Simulation summary

* FePtGa2 (space group P4/mmm), (110) surface, 8.4 Å film: DFT-LDA (remark: doubtful) calculated bandgap energy 0.00 eV